Calculated properties

| Crystal | Symmetry | Method | Result |
|---|---|---|---|
| hexagonal Cl2FGa | P63/m, No. 176 | DFT-r2SCAN | conduction-band density of states effective mass 0.73 mₑ; hole DOS mass 20.94 mₑ; closest approach in energy of the next band to the lowest conduction band in the vicinity of the CBM 0.48 eV; m*_e along the lightest axis 0.59 mₑ; maximum directional electron effective mass 0.85 mₑ; energy separation between the CBM and the opposite-spin conduction band edge 0.00 eV |
| monoclinic Nb4O11Tl2 | C2/c, No. 15 | r²SCAN+rVV10 | enthalpy of formation -2.6 eV atom⁻¹ |